Relaxed structures from a DFT study of SiH2I2 adsorbed on Si-terminated CoSi2(111) precovered with 2.7 Me-amd per nm²

They can include metastable forms and reference structures, such as a clean host or a free molecule. Learned potentials proposed many of the starting structures, and made any amorphous part.

A slab (C16Co48H38I2N8Si97), relaxed in rev-vdW-DF2 with the first 72 atoms held:
209
Lattice="13.1029 0 0 -6.5515 11.3475 0 0 0 30" pbc="T T F"
Si 4.368 0 6
Si 10.919 0 6
Si 1.092 1.891 6
Si 7.643 1.891 6
Si -2.184 3.783 6
Si 4.368 3.783 6
Si 1.092 5.674 6
Si 7.643 5.674 6
Si -2.184 7.565 6
Si 4.368 7.565 6
Si -5.46 9.456 6
Si 1.092 9.456 6
Co 2.184 0 6.772
Co 8.735 0 6.772
Co -1.092 1.891 6.772
Co 5.46 1.891 6.772
Co 2.184 3.783 6.772
Co 8.735 3.783 6.772
Co -1.092 5.674 6.772
Co 5.459 5.674 6.772
Co -4.368 7.565 6.772
Co 2.184 7.565 6.772
Co -1.092 9.456 6.772
Co 5.459 9.456 6.772
Si 0 0 7.544
Si 6.551 0 7.544
Si 3.276 1.891 7.544
Si 9.827 1.891 7.544
Si 0 3.783 7.544
Si 6.551 3.783 7.544
Si -3.276 5.674 7.544
Si 3.276 5.674 7.544
Si 0 7.565 7.544
Si 6.551 7.565 7.544
Si -3.276 9.456 7.544
Si 3.276 9.456 7.544
Si 2.184 0 9.088
Si 8.735 0 9.088
Si -1.092 1.891 9.088
Si 5.46 1.891 9.088
Si 2.184 3.783 9.088
Si 8.735 3.783 9.088
Si -1.092 5.674 9.088
Si 5.459 5.674 9.088
Si -4.368 7.565 9.088
Si 2.184 7.565 9.088
Si -1.092 9.456 9.088
Si 5.459 9.456 9.088
Co 0 0 9.861
Co 6.551 0 9.861
Co 3.276 1.891 9.861
Co 9.827 1.891 9.861
Co 0 3.783 9.861
Co 6.551 3.783 9.861
Co -3.276 5.674 9.861
Co 3.276 5.674 9.861
Co 0 7.565 9.861
Co 6.551 7.565 9.861
Co -3.276 9.456 9.861
Co 3.276 9.456 9.861
Si 4.368 0 10.633
Si 10.919 0 10.633
Si 1.092 1.891 10.633
Si 7.643 1.891 10.633
Si -2.184 3.783 10.633
Si 4.368 3.783 10.633
Si 1.092 5.674 10.633
Si 7.643 5.674 10.633
Si -2.184 7.565 10.633
Si 4.368 7.565 10.633
Si -5.46 9.456 10.633
Si 1.092 9.456 10.633
Si 0.02 0.015 12.178
Si 6.562 0.008 12.176
Si 3.297 1.879 12.17
Si 9.827 1.882 12.176
Si -0.019 3.786 12.17
Si 6.525 3.783 12.182
Si -3.27 5.7 12.181
Si 3.281 5.687 12.173
Si 0.011 7.551 12.181
Si 6.557 7.553 12.175
Si -3.272 9.458 12.176
Si 3.258 9.46 12.178
Co 1.117 1.929 12.948
Co 7.646 1.904 12.943
Co 10.887 3.796 12.943
Co 1.102 5.643 12.947
Co 7.645 5.659 12.941
Co 4.384 7.584 12.944
Co 7.638 9.445 12.923
Co 4.386 11.337 12.936
Co 4.332 3.793 12.964
Co -2.164 7.595 12.966
Co 1.067 9.456 12.968
Co -2.162 11.323 12.971
Si 2.185 0.002 13.644
Si -1.089 1.9 13.64
Si 8.746 0.006 13.681
Si 5.458 1.898 13.665
Si -1.092 5.671 13.691
Si 5.455 5.676 13.699
Si 2.188 7.562 13.656
Si 8.734 7.556 13.702
Si 5.472 9.466 13.738
Si 2.187 3.787 13.79
Si 8.719 3.776 13.757
Si -1.079 9.461 13.814
Si 10.848 3.778 15.23
Si 1.106 5.634 15.235
Si 7.652 5.628 15.225
Si 4.389 7.623 15.229
Si 7.636 9.424 15.202
Si 4.407 11.32 15.247
Si 1.154 1.93 15.253
Si 7.656 1.897 15.262
Si 4.312 3.77 15.272
Si -2.158 7.603 15.255
Si 1.058 9.498 15.298
Si -2.131 11.296 15.297
Co -1.066 1.894 15.904
Co 5.452 1.868 15.932
Co 2.167 7.583 15.923
Co -4.338 11.322 15.905
Co 8.78 0.009 15.96
Co -1.11 5.663 16.002
Co 5.446 5.686 16.009
Co 8.733 7.519 16.025
Co 5.511 9.479 16.133
Co 8.682 3.775 16.158
Co 2.177 3.809 16.329
Co -1.079 9.448 16.374
Si 0.067 0.091 16.555
Si 6.433 3.747 16.608
Si -0.112 3.768 16.578
Si 3.319 5.789 16.592
Si 0.057 7.471 16.578
Si -3.368 9.441 16.577
Si 6.62 0.06 16.746
Si 3.291 1.836 16.701
Si 9.856 1.875 16.662
Si -3.234 5.691 16.686
Si 6.571 7.498 16.652
Si 3.288 9.476 16.68
N 5.914 8.69 18.021
N 9.152 4.473 18.064
H 7.508 5.765 18.307
H -5.225 9.418 18.285
N 10.233 2.43 18.43
N 2.053 3.878 18.351
H 1.123 5.765 18.353
H -2.228 7.574 18.39
N 3.617 8.853 18.447
N -1.077 9.332 18.407
N 3.111 1.842 18.518
H 7.541 1.829 18.625
H -2.676 11.266 18.588
N 0.068 11.319 18.576
H 10.933 0.513 18.835
C 9.992 3.659 18.829
C 4.789 8.382 18.802
H 1.594 9.113 18.824
C 8.165 5.151 18.939
C 6.975 9.249 18.887
C 2.534 2.902 19.11
C 1.467 5.007 19.067
C -1.718 8.222 19.114
C -0.492 10.248 19.17
C 3.519 0.682 19.289
C 7.251 1.039 19.333
C 11.008 1.52 19.273
H -1.031 1.802 19.287
C 2.47 8.705 19.34
H 6.641 10.217 19.299
H 7.548 4.402 19.464
H 2.265 7.653 19.582
H 0.594 4.704 19.674
H 2.201 5.479 19.747
H 8.649 5.816 19.674
H -0.982 7.599 19.659
H 7.243 8.568 19.712
H 2.674 0.243 19.847
H -2.475 8.581 19.837
H 8.163 0.696 19.854
H 4.33 0.923 19.996
H 4.18 6.716 19.984
H 5.925 7.043 20.046
C 4.937 7.515 20.02
H 6.562 1.488 20.07
C 10.601 4.192 20.095
H -2.442 5.287 20.057
H -1.487 3.792 20.224
H 10.608 1.507 20.301
H 2.648 9.265 20.275
H 0.513 0.704 20.641
C 2.478 2.993 20.613
C -0.458 10.102 20.669
H 1.454 3.183 20.969
H 3.094 3.839 20.961
H 10.022 3.907 20.99
H 4.788 8.076 20.958
H -0.072 9.111 20.954
H 2.847 2.086 21.1
H -1.472 10.178 21.094
H 0.169 10.864 21.143
H 5.405 10.585 21.683
Si 0.062 0.083 21.918
I -4.647 9.945 22.702
I -0.603 1.937 23.439

A slab (C16Co48H38I2N8Si97), relaxed in rev-vdW-DF2 with the first 72 atoms held:
209
Lattice="13.1029 0 0 -6.5515 11.3475 0 0 0 30" pbc="T T F"
Si 4.368 0 6
Si 10.919 0 6
Si 1.092 1.891 6
Si 7.643 1.891 6
Si -2.184 3.783 6
Si 4.368 3.783 6
Si 1.092 5.674 6
Si 7.643 5.674 6
Si -2.184 7.565 6
Si 4.368 7.565 6
Si -5.46 9.456 6
Si 1.092 9.456 6
Co 2.184 0 6.772
Co 8.735 0 6.772
Co -1.092 1.891 6.772
Co 5.46 1.891 6.772
Co 2.184 3.783 6.772
Co 8.735 3.783 6.772
Co -1.092 5.674 6.772
Co 5.459 5.674 6.772
Co -4.368 7.565 6.772
Co 2.184 7.565 6.772
Co -1.092 9.456 6.772
Co 5.459 9.456 6.772
Si 0 0 7.544
Si 6.551 0 7.544
Si 3.276 1.891 7.544
Si 9.827 1.891 7.544
Si 0 3.783 7.544
Si 6.551 3.783 7.544
Si -3.276 5.674 7.544
Si 3.276 5.674 7.544
Si 0 7.565 7.544
Si 6.551 7.565 7.544
Si -3.276 9.456 7.544
Si 3.276 9.456 7.544
Si 2.184 0 9.088
Si 8.735 0 9.088
Si -1.092 1.891 9.088
Si 5.46 1.891 9.088
Si 2.184 3.783 9.088
Si 8.735 3.783 9.088
Si -1.092 5.674 9.088
Si 5.459 5.674 9.088
Si -4.368 7.565 9.088
Si 2.184 7.565 9.088
Si -1.092 9.456 9.088
Si 5.459 9.456 9.088
Co 0 0 9.861
Co 6.551 0 9.861
Co 3.276 1.891 9.861
Co 9.827 1.891 9.861
Co 0 3.783 9.861
Co 6.551 3.783 9.861
Co -3.276 5.674 9.861
Co 3.276 5.674 9.861
Co 0 7.565 9.861
Co 6.551 7.565 9.861
Co -3.276 9.456 9.861
Co 3.276 9.456 9.861
Si 4.368 0 10.633
Si 10.919 0 10.633
Si 1.092 1.891 10.633
Si 7.643 1.891 10.633
Si -2.184 3.783 10.633
Si 4.368 3.783 10.633
Si 1.092 5.674 10.633
Si 7.643 5.674 10.633
Si -2.184 7.565 10.633
Si 4.368 7.565 10.633
Si -5.46 9.456 10.633
Si 1.092 9.456 10.633
Si 0.005 0.021 12.177
Si 6.572 0.016 12.178
Si 3.286 1.877 12.169
Si 9.837 1.881 12.178
Si -0.018 3.798 12.171
Si 6.537 3.785 12.177
Si -3.274 5.683 12.172
Si 3.291 5.698 12.174
Si 0.014 7.544 12.18
Si 6.561 7.553 12.175
Si -3.297 9.448 12.175
Si 3.263 9.453 12.172
Co 1.111 1.932 12.943
Co 4.339 3.779 12.933
Co -2.175 7.572 12.942
Co 1.076 9.452 12.938
Co -2.162 11.322 12.933
Co 4.372 11.318 12.945
Co 7.664 1.923 12.957
Co 10.891 3.786 12.967
Co 1.122 5.653 12.965
Co 7.654 5.651 12.963
Co 4.381 7.602 12.964
Co 7.61 9.463 12.967
Si 2.188 0.007 13.634
Si -1.089 1.892 13.642
Si 5.456 1.889 13.669
Si -1.083 5.673 13.666
Si 5.457 5.678 13.654
Si -4.367 7.569 13.663
Si 2.187 7.566 13.702
Si -1.091 9.438 13.745
Si 2.175 11.342 13.695
Si 2.191 3.79 13.778
Si 8.737 3.798 13.805
Si 5.46 9.462 13.795
Si 7.663 1.945 15.243
Si 1.089 1.975 15.238
Si 4.335 3.777 15.216
Si 1.05 9.445 15.22
Si -2.167 11.276 15.212
Si 4.359 11.313 15.23
Si 10.853 3.806 15.294
Si 1.128 5.616 15.276
Si 7.696 5.663 15.292
Si -2.171 7.568 15.258
Si 4.424 7.613 15.271
Si 7.575 9.448 15.295
Co 2.149 0.015 15.895
Co 11.972 1.905 15.906
Co -1.083 5.647 15.933
Co 5.487 5.663 15.92
Co -4.369 7.592 15.929
Co 8.683 -0.001 16.012
Co 5.447 1.867 15.97
Co 2.204 7.56 16.009
Co -1.079 9.413 16.149
Co 2.234 3.784 16.304
Co 5.439 9.499 16.331
Co 8.725 3.795 16.363
Si 3.309 1.775 16.53
Si 0.041 0.129 16.558
Si 9.86 1.809 16.579
Si 6.447 3.774 16.559
Si 3.365 5.756 16.606
Si 0.022 7.455 16.596
Si -3.307 9.468 16.642
Si 3.169 9.467 16.583
Si 6.527 0.056 16.665
Si -0.029 3.763 16.713
Si -3.239 5.755 16.732
Si 6.564 7.529 16.735
N -0.736 10.197 18.048
H 10.939 0.153 18.33
N 2.43 3.559 18.323
H 4.519 3.773 18.282
H 1.207 9.427 18.287
H 7.612 1.906 18.373
N 8.69 3.709 18.395
N 5.311 9.611 18.358
N -3.045 10.079 18.41
N 0.133 3.503 18.517
N -3.24 5.68 18.56
H -2.158 7.451 18.591
N 6.332 7.557 18.554
H 11.185 3.246 18.658
H 7.008 5.601 18.659
H -5.053 9.707 18.783
C -1.863 10.479 18.82
C 0.356 9.7 18.92
C 3.727 3.554 19.006
C 8.029 2.612 19.102
C 1.352 3.425 19.082
C 5.765 8.633 19.131
C 4.744 10.762 19.058
C 9.257 4.638 19.158
C -1.052 3.294 19.329
C 6.694 6.395 19.347
C -2.586 6.74 19.312
C -4.225 10.247 19.259
H -4.516 11.307 19.34
H 3.957 2.57 19.451
H 0.016 8.81 19.472
I 2.456 6.961 19.631
H 0.707 10.466 19.633
H 8.733 2.051 19.745
H 7.194 2.976 19.733
H 3.885 10.472 19.69
H 5.496 11.262 19.699
H 3.774 4.326 19.792
H -1.012 2.337 19.878
H 5.829 6.012 19.919
H -1.759 6.362 19.936
H 7.522 6.614 20.042
H -3.298 7.291 19.954
H 5.716 0.529 20.081
H -1.195 4.113 20.053
C -1.699 11.2 20.128
H -4.042 9.828 20.263
H 3.957 0.444 20.359
C 1.417 3.166 20.566
C 5.709 8.751 20.633
C 9.222 4.53 20.66
H 1.033 2.155 20.787
H 2.431 3.24 20.963
H 9.695 3.594 20.993
H 8.184 4.503 21.024
H 4.681 8.944 20.973
H 6.322 9.604 20.967
H -1.536 10.497 20.964
H 0.777 3.875 21.113
H 9.738 5.364 21.147
H 6.073 7.851 21.135
Si 2.185 6.864 22.128
H 2.749 5.604 22.705
I -0.215 6.912 22.833
H 2.832 8.026 22.813

A slab (C16Co48H38I2N8Si97), relaxed in rev-vdW-DF2 with the first 72 atoms held:
209
Lattice="13.1029 0 0 -6.5515 11.3475 0 0 0 30" pbc="T T F"
Si 4.368 0 6
Si 10.919 0 6
Si 1.092 1.891 6
Si 7.643 1.891 6
Si -2.184 3.783 6
Si 4.368 3.783 6
Si 1.092 5.674 6
Si 7.643 5.674 6
Si -2.184 7.565 6
Si 4.368 7.565 6
Si -5.46 9.456 6
Si 1.092 9.456 6
Co 2.184 0 6.772
Co 8.735 0 6.772
Co -1.092 1.891 6.772
Co 5.46 1.891 6.772
Co 2.184 3.783 6.772
Co 8.735 3.783 6.772
Co -1.092 5.674 6.772
Co 5.459 5.674 6.772
Co -4.368 7.565 6.772
Co 2.184 7.565 6.772
Co -1.092 9.456 6.772
Co 5.459 9.456 6.772
Si 0 0 7.544
Si 6.551 0 7.544
Si 3.276 1.891 7.544
Si 9.827 1.891 7.544
Si 0 3.783 7.544
Si 6.551 3.783 7.544
Si -3.276 5.674 7.544
Si 3.276 5.674 7.544
Si 0 7.565 7.544
Si 6.551 7.565 7.544
Si -3.276 9.456 7.544
Si 3.276 9.456 7.544
Si 2.184 0 9.088
Si 8.735 0 9.088
Si -1.092 1.891 9.088
Si 5.46 1.891 9.088
Si 2.184 3.783 9.088
Si 8.735 3.783 9.088
Si -1.092 5.674 9.088
Si 5.459 5.674 9.088
Si -4.368 7.565 9.088
Si 2.184 7.565 9.088
Si -1.092 9.456 9.088
Si 5.459 9.456 9.088
Co 0 0 9.861
Co 6.551 0 9.861
Co 3.276 1.891 9.861
Co 9.827 1.891 9.861
Co 0 3.783 9.861
Co 6.551 3.783 9.861
Co -3.276 5.674 9.861
Co 3.276 5.674 9.861
Co 0 7.565 9.861
Co 6.551 7.565 9.861
Co -3.276 9.456 9.861
Co 3.276 9.456 9.861
Si 4.368 0 10.633
Si 10.919 0 10.633
Si 1.092 1.891 10.633
Si 7.643 1.891 10.633
Si -2.184 3.783 10.633
Si 4.368 3.783 10.633
Si 1.092 5.674 10.633
Si 7.643 5.674 10.633
Si -2.184 7.565 10.633
Si 4.368 7.565 10.633
Si -5.46 9.456 10.633
Si 1.092 9.456 10.633
Si 0.011 0.01 12.173
Si 6.562 0.021 12.18
Si 3.292 1.864 12.171
Si 9.841 1.882 12.178
Si -0.015 3.796 12.173
Si 6.55 3.786 12.172
Si -3.263 5.692 12.176
Si 3.292 5.695 12.174
Si 0.003 7.55 12.177
Si 6.561 7.553 12.172
Si -3.298 9.448 12.176
Si 3.247 9.454 12.175
Co 1.112 1.917 12.931
Co 4.355 3.774 12.911
Co 1.115 5.666 12.944
Co 4.382 11.312 12.938
Co 7.663 1.925 12.95
Co 10.896 3.789 12.97
Co 7.66 5.652 12.959
Co -2.168 7.581 12.974
Co 4.377 7.604 12.961
Co 1.049 9.456 12.953
Co 7.611 9.459 12.973
Co -2.163 11.311 12.962
Si -1.084 1.891 13.636
Si 5.458 5.676 13.639
Si 2.182 0.002 13.656
Si 8.733 -0.001 13.669
Si 5.455 1.889 13.676
Si 2.195 3.791 13.729
Si -1.078 5.673 13.684
Si -4.368 7.566 13.656
Si 2.185 7.571 13.695
Si 8.743 3.796 13.797
Si -1.105 9.44 13.804
Si 5.465 9.456 13.797
Si 7.656 1.94 15.232
Si 1.098 1.955 15.214
Si 4.346 3.757 15.183
Si 1.135 5.643 15.238
Si 1.022 9.446 15.242
Si 4.385 11.305 15.222
Si 10.861 3.818 15.299
Si 7.688 5.644 15.286
Si -2.168 7.585 15.307
Si 4.418 7.605 15.269
Si 7.585 9.443 15.303
Si -2.19 11.258 15.262
Co 2.145 0.013 15.929
Co 11.979 1.908 15.897
Co 5.477 5.647 15.898
Co 8.727 7.564 15.915
Co 8.717 0.004 15.964
Co 5.415 1.859 15.984
Co -1.062 5.663 15.961
Co 2.2 7.583 16.005
Co 2.24 3.807 16.132
Co -1.091 9.442 16.348
Co 5.446 9.478 16.342
Co 8.717 3.78 16.354
Si 6.441 3.765 16.546
Si 0.031 0.127 16.581
Si 6.58 0.086 16.56
Si 3.258 1.804 16.626
Si 9.876 1.807 16.569
Si 3.341 5.747 16.57
Si 0.052 7.457 16.633
Si 3.172 9.479 16.57
Si 0.016 3.773 16.658
Si -3.234 5.731 16.737
Si 6.559 7.503 16.72
Si -3.354 9.457 16.697
N 2.654 3.04 18.075
H 7.586 1.87 18.348
H 4.569 3.901 18.28
H 10.973 0.094 18.364
N 0.341 3.22 18.429
N 8.719 3.642 18.379
H 1.085 9.475 18.418
N 5.215 9.494 18.358
N -1.006 9.684 18.362
N 6.252 7.449 18.529
N -3.3 9.707 18.504
N -3.177 5.592 18.562
H 7.13 5.574 18.608
H -1.992 7.295 18.632
H -5.37 9.663 18.55
H -1.69 3.462 18.757
C 1.53 2.853 18.861
C 3.85 3.354 18.906
C 8.037 2.552 19.078
C 9.328 4.538 19.148
C 5.606 8.473 19.113
C -2.1 9.836 19.098
C 0.263 9.751 19.089
C 4.638 10.633 19.073
H 4.352 2.443 19.271
C -0.82 3.085 19.306
C 6.68 6.295 19.3
C -2.431 6.575 19.334
C -4.539 9.764 19.258
I 2.172 6.63 19.544
H 0.472 10.771 19.465
H -1.018 2.033 19.565
H 3.689 10.37 19.577
H 8.733 1.961 19.702
H 7.225 2.93 19.729
H 3.572 4.001 19.75
H 5.827 5.791 19.79
H -4.669 10.73 19.775
H 5.338 11.024 19.837
H -1.599 6.118 19.897
H 0.277 9.054 19.943
H -3.082 7.126 20.037
H -4.606 8.946 19.999
H 7.429 6.567 20.065
C 1.659 2.236 20.226
H -0.678 3.672 20.228
H 0.877 1.474 20.362
H 2.638 1.766 20.362
C 9.343 4.388 20.648
C 5.402 8.491 20.605
C -2.009 10.12 20.575
H -1.327 10.963 20.762
H 9.805 3.432 20.939
H 4.38 8.805 20.857
H 1.518 2.984 21.025
H 8.316 4.373 21.045
H -2.985 10.36 21.008
H 9.893 5.196 21.139
H 5.578 7.51 21.057
H 6.091 9.212 21.077
H -1.6 9.252 21.118
Si 2.113 6.138 22.013
H 2.933 4.924 22.325
H 2.642 7.278 22.823
I -0.164 5.64 22.936

A slab (C16Co48H38I2N8Si97), relaxed in rev-vdW-DF2 with the first 72 atoms held:
209
Lattice="13.1029 0 0 -6.5515 11.3475 0 0 0 30" pbc="T T F"
Si 4.368 0 6
Si 10.919 0 6
Si 1.092 1.891 6
Si 7.643 1.891 6
Si -2.184 3.783 6
Si 4.368 3.783 6
Si 1.092 5.674 6
Si 7.643 5.674 6
Si -2.184 7.565 6
Si 4.368 7.565 6
Si -5.46 9.456 6
Si 1.092 9.456 6
Co 2.184 0 6.772
Co 8.735 0 6.772
Co -1.092 1.891 6.772
Co 5.46 1.891 6.772
Co 2.184 3.783 6.772
Co 8.735 3.783 6.772
Co -1.092 5.674 6.772
Co 5.459 5.674 6.772
Co -4.368 7.565 6.772
Co 2.184 7.565 6.772
Co -1.092 9.456 6.772
Co 5.459 9.456 6.772
Si 0 0 7.544
Si 6.551 0 7.544
Si 3.276 1.891 7.544
Si 9.827 1.891 7.544
Si 0 3.783 7.544
Si 6.551 3.783 7.544
Si -3.276 5.674 7.544
Si 3.276 5.674 7.544
Si 0 7.565 7.544
Si 6.551 7.565 7.544
Si -3.276 9.456 7.544
Si 3.276 9.456 7.544
Si 2.184 0 9.088
Si 8.735 0 9.088
Si -1.092 1.891 9.088
Si 5.46 1.891 9.088
Si 2.184 3.783 9.088
Si 8.735 3.783 9.088
Si -1.092 5.674 9.088
Si 5.459 5.674 9.088
Si -4.368 7.565 9.088
Si 2.184 7.565 9.088
Si -1.092 9.456 9.088
Si 5.459 9.456 9.088
Co 0 0 9.861
Co 6.551 0 9.861
Co 3.276 1.891 9.861
Co 9.827 1.891 9.861
Co 0 3.783 9.861
Co 6.551 3.783 9.861
Co -3.276 5.674 9.861
Co 3.276 5.674 9.861
Co 0 7.565 9.861
Co 6.551 7.565 9.861
Co -3.276 9.456 9.861
Co 3.276 9.456 9.861
Si 4.368 0 10.633
Si 10.919 0 10.633
Si 1.092 1.891 10.633
Si 7.643 1.891 10.633
Si -2.184 3.783 10.633
Si 4.368 3.783 10.633
Si 1.092 5.674 10.633
Si 7.643 5.674 10.633
Si -2.184 7.565 10.633
Si 4.368 7.565 10.633
Si -5.46 9.456 10.633
Si 1.092 9.456 10.633
Si 3.244 1.872 12.177
Si 9.845 1.888 12.163
Si 0.028 3.774 12.189
Si 6.562 3.802 12.168
Si -3.256 5.652 12.175
Si 3.274 5.691 12.17
Si -0.007 7.569 12.174
Si 6.546 7.595 12.183
Si -3.273 9.454 12.17
Si 3.283 9.477 12.177
Si -6.535 11.337 12.176
Si -0.013 11.324 12.181
Co 7.651 1.892 12.893
Co 4.359 3.773 12.891
Co 1.104 5.705 12.948
Co 7.661 5.705 12.941
Co -2.194 7.559 12.928
Co 10.947 0.018 12.96
Co 1.069 1.858 13.023
Co -2.147 3.752 12.961
Co 4.344 7.579 12.978
Co 1.1 9.431 12.967
Co -5.424 9.471 12.988
Co -2.213 11.34 12.97
Si 8.739 0.006 13.636
Si 5.462 1.893 13.627
Si 8.742 3.78 13.632
Si 5.461 5.674 13.627
Si 2.187 3.782 13.66
Si -1.088 5.67 13.683
Si -4.36 7.571 13.748
Si -1.093 9.451 13.694
Si 5.468 9.46 13.684
Si 2.188 0.002 13.823
Si 12.012 1.879 13.82
Si 2.182 7.576 13.798
Si 7.639 1.902 15.185
Si 4.375 3.772 15.171
Si 1.109 5.714 15.232
Si 7.633 5.715 15.235
Si -2.203 7.533 15.195
Si 4.354 0.038 15.275
Si 10.908 0.024 15.273
Si 1.077 1.86 15.34
Si 10.915 3.705 15.254
Si 4.291 7.588 15.307
Si -5.43 9.449 15.287
Si 1.122 9.43 15.284
Co 5.469 1.908 15.904
Co 2.174 3.779 15.942
Co 8.707 3.806 15.903
Co 5.426 5.689 15.888
Co 2.179 11.346 15.9
Co -1.132 5.657 15.997
Co 5.47 9.445 15.963
Co -1.081 9.456 16.006
Co -4.326 7.599 16.161
Co 2.15 7.553 16.349
Co 2.181 0.014 16.358
Co 11.97 1.895 16.362
Si 0.036 3.871 16.549
Si 6.574 0.046 16.582
Si 6.529 3.804 16.572
Si 3.33 5.565 16.594
Si 9.809 5.58 16.631
Si -0.107 7.549 16.567
Si 6.541 7.546 16.643
Si -3.183 9.464 16.552
Si 6.48 11.267 16.608
Si 9.703 1.891 16.677
Si 3.338 1.968 16.701
Si 3.297 9.513 16.732
N 9.141 6.797 18.075
H -2.019 7.579 18.301
H 0.948 2.142 18.444
N -1.141 2.162 18.382
H 1.089 5.594 18.35
N 6.827 6.968 18.416
N 2.092 7.442 18.377
H -5.449 9.487 18.407
N -4.272 11.222 18.401
H 7.611 1.765 18.509
N 3.445 1.856 18.523
N 9.668 2.086 18.485
H 4.343 3.729 18.583
N 3.288 9.402 18.558
H 4.547 11.05 18.667
C 8.01 6.57 18.842
H 4.807 7.288 18.766
C -2.793 7.127 18.932
C 2.91 0.783 19.136
C 0.108 2.258 19.132
C 10.848 2.27 19.099
C 1.422 6.344 19.076
C 2.649 8.369 19.143
C -4.951 10.148 19.125
C 8.402 2.082 19.204
C 4.119 2.903 19.275
C 5.656 6.822 19.278
H -2.354 6.232 19.404
C 4.015 10.379 19.354
H 5.404 5.763 19.451
H 8.134 3.084 19.578
H 0.227 3.237 19.634
H 0.528 6.699 19.625
I -0.541 10.091 19.635
H 5.075 2.551 19.703
H -3.074 7.854 19.709
H -4.246 9.54 19.719
H 2.098 5.84 19.792
H -5.728 10.541 19.808
H 0.17 1.467 19.903
H 8.413 1.371 20.046
H 4.772 9.898 20
H 3.339 10.982 19.983
H 3.48 3.3 20.083
H 9.067 5.316 20.236
C 8.135 5.89 20.177
H 5.825 7.324 20.246
H 7.291 5.205 20.334
C 2.985 0.701 20.637
C 10.896 2.571 20.574
C 2.626 8.26 20.645
H -1.608 3.475 20.761
H 3.917 1.143 21.008
H 9.895 2.72 20.992
H 8.129 6.616 21.008
H 3.378 7.53 20.993
H 1.65 7.906 20.997
H -3.617 11.015 20.994
H 2.148 1.257 21.093
H 11.376 1.75 21.131
H 2.837 9.22 21.129
Si -0.384 10.133 22.137
H -0.017 8.785 22.667
H -1.681 10.546 22.753
I 7.88 0.354 23.065
